First-principles data

Within r2SCAN+rVV10//rev-vdW-DF2, the reaction NH* → H* + N* on Mo(321) precovered with 14.4 NH per nm² (1.11 nm² cell) (remark: not checked against measurements; the layer rearranges into a higher form than its reference, and a lower one may exist; the search may have missed a lower arrangement of the layer) is found to have a ΔEr (each adsorbed species calculated separately) of -0.52 eV.

The reaction In(CH3)3(g) + H* → In(CH3)2* + CH4(g) (exchange with a surface group; the molecule's C atom bonds to the surface group's H atom, and the rest of the molecule stays on the surface) at a surface In atom on H-covered InN(0001) (H on three top atoms in four, 1.30 nm² cell) was studied in rev-vdW-DF2//r2SCAN+rVV10 (remark: not checked against measurements; a carrier lies partly on the slab's underside; other bonds change too; the product isn't quite the equation's), where its energy of the adsorbed products relative to the separated reactants, before desorption equals -1.78 eV.

the reaction N2H4* → 2 NH2* on Ir(211) precovered with 1.6 hfac per nm² (1.82 nm² cell, hfac: hexafluoroacetylacetonate) was studied in optB88-vdW//rev-vdW-DF2 (remark: not checked against measurements), where its ΔEr (each adsorbed species calculated separately) equals -1.95 eV.

The etch step ClF3(g) → ClF2 (near the surface, with no covalent bond to it) + F (held as an anion, near the surface but with no covalent bond to it), with none of the surface's bonds parted (the first reaction of ClF3 near the Si-N back bond (to *NH) of (*N)2(*NH)SiF) on β-phase Si₃N₄(0001) with mixed surface termination, 6.0 NH₂ plus 6.0 NH per nm² (1.50 nm² surface cell) was studied in r2SCAN+rVV10 (remark: not checked against measurements; the gas has taken charge in one state, which semilocal DFT tends to put too low), where its ΔE from the separated reactants to the product equals -0.69 eV.

the reaction SiH4* → SiH3* + H* on Si-terminated NbSi2(10-12) precovered with 5.2 I per nm² (1.53 nm² cell) was studied in r2SCAN+rVV10//rev-vdW-DF2 (remark: not checked against measurements; the layer rearranges into a higher form than its reference, and a lower one may exist; an adsorbed state may be short-lived), where its ΔEr (each adsorbed species calculated separately) equals -0.58 eV.

Within HSE06-D3(BJ)//r2SCAN+rVV10, the reaction Al(CH3)2* + H* → AlCH3* + CH4(g) (elimination from an adsorbed fragment; the group's CH3 leaves with the other site's H) at two bonded surface atoms (Ga-H and N-Al(CH3)2) on otherwise uncovered (10-10) surface of GaN (1.32 nm² surface cell) (remark: not checked against measurements; the initial surface has a lower form; the surface rearranged as it relaxed) is found to have a reaction energy ΔEr to the isolated products of 1.11 eV and a pre-desorption reaction energy (to adsorbed products) of 0.80 eV.

CH₃OH* → CH₃* + OH* on Rh(111) precovered with 11.9 O atoms/nm² (surface cell area 1.01 nm²) was studied in RPBE//rev-vdW-DF2 (remark: not checked against measurements), where its ΔEr (each adsorbed species calculated separately) equals 1.20 eV.

the reaction CCHCHC* → CHCHC* + C* on Si-terminated hexagonal MoSi2(10-11) was studied in r2SCAN+rVV10//rev-vdW-DF2 (remark: not checked against measurements), where its ΔEr (each adsorbed species calculated separately) equals -0.27 eV.

Within rev-vdW-DF2, SiBr₂Cl₂(ads) → SiBrCl₂(ads) + Br(ads) on clean Si-terminated ZrSi₂(021), axes c < a < b (remark: not checked against measurements) is found to have a ΔEr (each adsorbed species calculated separately) of -1.82 eV.

Within RPBE//rev-vdW-DF2, the reaction HfI4* + SiH3* → HfI3* + SiH3I* on Si-terminated HfSi(210) (axes b < c < a) (remark: this method puts whole depositions too far uphill) is found to have a ΔEr (each adsorbed species calculated separately) of 0.14 eV.

The etch step (*Ge)2SiCl2 + Cl(g) → (*Ge)SiCl3 + *Ge• (Cl• breaking the Si-Ge back bond, from the Si side; once the site has reacted with 1 Cl2) on (100)-(2×1) Si₀.₅Ge₀.₅ with one Cl on each dimer atom (initial bond lengths at one Si site: Si–Cl 2.03 and 2.09 Å, Si–Ge 2.37 and 2.43 Å, cell area 1.22 nm²) was studied in HSE06-D3(BJ)//r2SCAN+rVV10 with a ωB97M-V cluster correction (remark: not checked against measurements; includes the strain of a crowded layer; one random arrangement of the alloy; the path was followed in a higher electronic state; without the halogen atom's spin-orbit coupling), where its ΔE from the separated reactants to the product equals -2.77 eV.

Within RPBE//rev-vdW-DF2, the reaction Cu(dmap)2* → Cu(dmap)* + dmap* on Al/Cu-terminated θ-CuAl2(101) (dmap: 1-dimethylamino-2-propoxide) (remark: this method puts whole depositions too far uphill; a bond is so stretched that an adsorbate may be little more than its pieces) is found to have a ΔEr (each adsorbed species calculated separately) of -1.08 eV.

Al(N(CH₃)₂)2Cl* → Al(N(CH₃)₂)Cl* + N(CH₃)₂* on the Al/Ru-terminated RuAl(110) surface was studied in optB88-vdW//rev-vdW-DF2 (remark: this method puts whole depositions too far uphill), where its ΔEr (each adsorbed species calculated separately) equals 0.45 eV.

Within rev-vdW-DF2//r2SCAN+rVV10, the reaction O-H* + O-GaMe2* → (O)2GaMe* + CH4 (later ligand exchange; following O-H* + GaMe3 → O-GaMe2* + CH4; the grafted Ga is bonded to one O and one OH of the surface) on hydroxylated bixbyite In2O3(111), with 3.4 bridging OH per nm² (1.78 nm² cell) (remark: not checked against measurements) is found to have an energy change of reaction to the separated products at the most favorable site identified of 0.34 eV.

the reaction Hf(CH3O)(MeCp)2(NH)* + H* → Hf(MeCp)2(NH)* + CH3OH* on Hf/N-terminated HfN(100) was studied in optB88-vdW//rev-vdW-DF2 (remark: this method puts whole depositions too far uphill; an adsorbate's ring lies on the surface, and has nearly left its metal), where its ΔEr (each adsorbed species calculated separately) equals 1.30 eV.

Within RPBE//r2SCAN+rVV10, the reaction H* + H* → H2(g) (recombinative desorption) at two bonded surface atoms (Al-H and As-H) on otherwise uncovered (110) surface of GaAs (1.35 nm² surface cell) (remark: not checked against measurements) is found to have a reaction energy ΔEr to the isolated products of 0.00 eV, a pre-desorption reaction energy (to adsorbed products) of 0.07 eV and a desorption energy of the gas-phase product of -0.07 eV.

the reaction Ti(CH3)2Cp2* → Ti(CH3)2(Cp)* + (Cp)* on Si-terminated TiSi(210) (axes b < c < a) was studied in r2SCAN+rVV10//rev-vdW-DF2 (remark: this method puts whole depositions too far uphill), where its ΔEr (each adsorbed species calculated separately) equals -1.10 eV.

Within PBE0-D3(BJ) on r2SCAN+rVV10 geometries, the reaction Al-O + NH3 → Al-NH2 + H-O of one molecule with one Al-O bond in amorphous LaAlO3 (at one 1.79 Å bond picked as typical, with the attacked Al bonded to 4 O, and the leaving O to 2 Al and 1 La at angles of 93° and 126° to the bond) (remark: the same calculation in r2SCAN+rVV10 missed its lab check on reaction energies; a learned potential made the glass; other bonds change too; the search is unsure in glasses with a metal; the attacked bond doesn't fully break; includes a lasting rearrangement of the glass) is found to have a ΔE_rxn (vs. free molecule + empty glass, negative = favourable) of 1.15 eV.

Within r2SCAN+rVV10, the reaction Sn-O + HBr → Sn-Br + H-O of one molecule with one Sn-O bond in SnO₂ glass (typical-bond average, N = 3) (remark: this method missed its lab check on reaction energies; a learned potential made the glass; the search is unsure in glasses with a metal; many such bonds gave no path; at some sites it includes a lasting rearrangement of the glass) is found to have a ΔE_rxn (vs. free molecule + empty glass, negative = favourable) of 2.29 eV.

Within r2SCAN on r2SCAN+rVV10 geometries, the reaction Si-O + NH3 → Si-NH2 + H-O of one molecule with one Si-O bond in borosilicate glass with an atomic ratio B:Si = 4:15 (modeled as Si₃₀B₈O₇₂) (scission of a representative 1.61 Å bond, with 4 O around the attacked silicon and 2 Si subtending 153° at the leaving oxygen) (remark: the same calculation in r2SCAN+rVV10 missed its lab check on reaction energies; the glass is a bond-switching model) is found to have a ΔE_rxn (vs. free molecule + empty glass, negative = favourable) of 1.08 eV.

the reaction Co(CH₂CHCH₂)(CO)₃* + O* → Co(CO)₃* + CH₂CHCH₂O* on the Co(0001) surface was studied in optB88-vdW//rev-vdW-DF2 (remark: this method puts whole depositions too far uphill; a ligand is bound by another atom than usual), where its ΔEr (each adsorbed species calculated separately) equals 0.29 eV.

The reaction Si-O + H2S → Si-SH + H-O of one molecule with one Si-O bond in amorphous Si-O-C network in which 9% of the atoms are C and none are H (model stoichiometry Si₄₂C₁₀O₆₄) (at a typical Si–O–Si linkage of 131°, breaking bond 1.67 Å, target Si bonded to 3 O and 1 C, leaving O to 2 Si) was studied in PBE0-D3(BJ) on r2SCAN+rVV10 geometries (remark: the same calculation in r2SCAN+rVV10 missed its lab check on reaction energies; the glass is a bond-switching model), where its ΔE_rxn (vs. free molecule + empty glass, negative = favourable) equals 0.86 eV.

The reaction SiH2Cl* → SiH2* + Cl* (decomposition of an adsorbed fragment; the group's Cl moves to a surface Si atom that is three or more bonds from its site, and its Si atom bonds to a surface Si atom that is two bonds from its site) at the two atoms of one dimer (Si-SiH2Cl and Si-Cl) on otherwise adsorbate-free Si(001)-(2×1) (2.36 nm² surface cell) was studied in RPBE//r2SCAN+rVV10 (remark: not checked against measurements; a state with two lone dangling bonds may have a lower, spin-polarized form; the reference surface relaxed to a lower form), where its energy of reaction equals -0.25 eV.

Within optB88-vdW//rev-vdW-DF2, the reaction Al(Me-amd)I* → AlI* + Me-amd* on Al-terminated Ni2Al3(10-11) (Me-amd: N,N'-dimethylacetamidinate) (remark: this method puts whole depositions too far uphill) is found to have a ΔEr (each adsorbed species calculated separately) of 0.11 eV.

the reaction Al(CH₃)₃* → Al(CH₃)₂* + CH₃* on Al-terminated Al₃Ti(110) precovered with 3.6 CH₃CH(CH₃)O per nm² (surface cell area 1.4 nm²) was studied in rev-vdW-DF2 (remark: this method puts whole depositions too far uphill; an adsorbed state may be short-lived; the layer rearranges into a higher form than its reference, and a lower one may exist), where its ΔEr (each adsorbed species calculated separately) equals -0.46 eV.

the reaction AlH(iPr-amd)* → Al(iPr-amd)* + H* on Al-terminated NiAl(100) (iPr-amd: N,N'-diisopropylacetamidinate) was studied in RPBE//rev-vdW-DF2 (remark: this method puts whole depositions too far uphill), where its ΔEr (each adsorbed species calculated separately) equals 0.12 eV.

Within rev-vdW-DF2, TaI₂* → TaI* + I* on C-precovered, Al-terminated Al₃Ta(110) (9.3 C/nm²) (surface cell area 1.4 nm²) (remark: this method puts whole depositions too far uphill; the surface itself rearranges; the layer rearranges into a lower form than its reference; a pose with a barely broken bond is lower; an adsorbed state may be short-lived; the layer has a lower arrangement that the search missed; the search may have missed a lower arrangement of the layer; may include a further rebuilding of the surface) is found to have a ΔEr (each adsorbed species calculated separately) of -0.60 eV.

Si₂H₆ decomposition (Si₂H₆* → 2 SiH₃*) on Ni/Si-terminated NiSi(111) predosed with 1.7 CH₂CHCH₂ per nm² (surface cell area 1.16 nm²) was studied in r2SCAN+rVV10//rev-vdW-DF2 (remark: not checked against measurements; an adsorbed state may be short-lived; it may split as it lands), where its ΔEr (each adsorbed species calculated separately) equals -1.57 eV.

Within rev-vdW-DF2, Si₃H₈(ads) → SiH₃SiH₂(ads) + SiH₃(ads) on Mo₃Si(110) (Si termination, Cl precoverage 8.9 nm⁻²) (surface cell area 1.35 nm²) (remark: not checked against measurements; the layer rearranges into a higher form than its reference, and a lower one may exist) is found to have a ΔEr (each adsorbed species calculated separately) of 1.47 eV.

Within ωB97M-V//r2SCAN+rVV10, the ligand transfer F* + SiCl4 → Cl* + SiFCl3, which hands Cl to a top Mg atom (originally bonded to 5 F) on MgF₂(110) facet (1.58 nm² surface cell) (remark: not checked against measurements; the ligand ends on another atom) is found to have a reaction energy from the separated reactants to the separated products of -0.20 eV and a desorption energy of the volatile product of 0.22 eV.

the reaction SiF3N(CH3)2* → N(CH3)2* + SiF3* on Si-terminated Mo5Si3(110) was studied in rev-vdW-DF2 (remark: not checked against measurements), where its ΔEr (each adsorbed species calculated separately) equals -1.09 eV.

Within rev-vdW-DF2, the reaction Zr(cyclo[CCHCHCHCH])(N(CH3)2)3* → Zr(N(CH3)2)3* + cyclo[CCHCHCHCH]* on Al-terminated D023-ZrAl3(110) (remark: this method puts whole depositions too far uphill) is found to have a ΔEr (each adsorbed species calculated separately) of 0.06 eV.